{"formula": "AuAlSiSe4", "sg": "No. 82", "xc": "HSE12", "volume [Å³ per atom]": 24}
{"formula": "KSrIrH6", "sg": "No. 216", "xc": "LDA", "calculated smallest direct gap [eV]": 3.149}
{"formula": "Ga4P3As", "sg": "No. 166", "case": "at the lattice parameters of In4P3As", "xc": "PBEsol", "lowest optical phonon at the zone centre (negative if imaginary) [cm⁻¹]": -100.9}
{"formula": "Cd5SSe4", "sg": "No. 160", "xc": "PET-OMat-S (machine-learned potential)", "volume [Å³ per atom]": 29}